Crystal; Space group; Case; Theory; Remark; Result; measured
orthorhombic ordered In0.4Ga0.6P0.4Sb0.6; Imm2, orthorhombic; -; PET-MAD-S 1.6 (machine-learned potential); -; average volume per atom 27 Å3/atom; -
monoclinic ordered In0.25Ga0.75S; Pm, monoclinic; -; PBEsol; -; ΔEf -0.6 eV/atom; -
monoclinic PdSb2 (001) surface; C2/c, monoclinic; 6.0 Å film; PBEsol; -; "⟨dNN⟩ 2.667 Å; film thickness measured between the outermost atomic centers 4.659 Å; closest atom–atom distance 2.580 Å"; -
w-BN (10-10) surface; -; 8.8 Å film; PBE; -; VBM depth below vacuum 6.4 eV; -
CuAu-type PtNi (110) surface; -; 17.1 Å film; PBEsol; -; γ_surf 2.5 J/m2; -
ilmenite TiCdO3; R-3, rhombohedral; -; r2SCAN; -; "unit-cell edge length a 5.260 Å; c 14.92 Å; volumetric mass density 5.805 g cm⁻³; ⟨dNN⟩ 1.958 Å; closest atom–atom distance 1.890 Å"; a = 5.26, c = 14.94 Å (E2_2 (ilmenite type)), density = 5.8 g/cm³ (ilmenite)
trigonal Al3In3P2Sb4; P3m1, trigonal; Se_P (next to 4 In), 1 in 6; r2SCAN; doubtful: it includes the strain energy of another functional's geometry; energy of substitution 0.0 eV; -
rhombohedral ordered In0.6Ga0.2Al0.2As (11-20) surface; R3m, rhombohedral; 8.4 Å film; TPSS; -; CBM depth below vacuum 3.9 eV; -
SnSi5N8; Pm; O substituting for N (site 4 of 8), 4.17% O; r2SCAN; -; "unit-cell edge length a 7.783 Å; lattice parameter b 2.977 Å; c 7.947 Å; average distance from the impurity site to the 2 nearest atoms 1.684 Å; lattice volume change on a per-atom basis 1.076 %"; -
monoclinic GaCuBr4; P2/m, monoclinic; ultrathin sheet, 2 layers; HSE06; -; calculated band gap 1.6 eV; -
c-Si (111) surface; -; 9.4 Å film, hydrogen-capped; HSEsol; -; CBM depth below vacuum 3.6 eV; -
cubic ZnIrHfCa; F-43m, cubic; Zn_Hf^0, 32-atom cell; PBE; -; DOS within ~0.4 eV of EF 0.550 states/eV per atom; -
orthorhombic GaScZr5Te2; Amm2, orthorhombic; -; SCAN; -; DOS within ~0.4 eV of EF 0.479 states/eV per atom; -
hexagonal RuZrP; -; As_P (next to 3 Ru and 6 Zr), 11.1% As; LDA; -; DOS within ~0.4 eV of EF 0.530 states/eV per atom; -
Li2Te; -; (111) surface slab, about 11 Å thick, with Cu for the outermost Li; HSE03; -; CBM depth below vacuum 3.7 eV; -
VOCl; -; ultrathin sheet; HSE06; -; largest local spin magnetic moment μ_spin 1.865 Bohr magnetons; -
Li2H4O2BrCl; P21/m; -; PBEsol; -; "arithmetic mean of the Voigt and Reuss shear moduli 16.11 GPa; E_Hill 40.66 GPa; largest normal-mode wavenumber at the simulation cell's Brillouin-zone center 3326 cm^-1; LiH2OCl–LiH2OBr mixing energy (Cmcm endmembers as reference) 3.552 meV/atom; ν (Hill average) 0.262; aggregate compressional wave velocity VP 4.574 km s⁻¹"; -
TiO2(B); C2/m, monoclinic; (110) facet, 7.2 Å film; Buckingham (force field); -; γ_surf 1.1 J/m2; TiO2 (rutile, P42/mnm): mean surface energy = 2.2 J/m² (surface enthalpy)
rhombohedral InAg2 (11-20) surface; R3m, rhombohedral; 9.1 Å film; PBE; -; E_vac − EF 3.9 eV; -
β-MoSi2; P6222; (0001) surface, 11.0 Å film; rSCAN; doubtful: it includes the strain energy of another functional's geometry; γ_surf 2.1 J/m2; -
AlBN2; P3m1; neutral B-on-Al antisite, 36-atom cell, from the pure elements; optB86b-vdW; doubtful: it includes the strain energy of another functional's geometry; formation energy 0.0 eV; -
monoclinic ordered InTe0.5Se0.5; C2/m, monoclinic; -; r2SCAN+D3(BJ); -; calculated band gap 0.9 eV; -
SiGe2N4; P21/m; -; WC; -; calculated lowest direct bandgap 2.939 eV; -
monoclinic ordered Zn0.8Cd0.2S0.6Se0.4; Cm, monoclinic; -; PET-OMat-S (machine-learned potential); -; average volume per atom 23 Å3/atom; -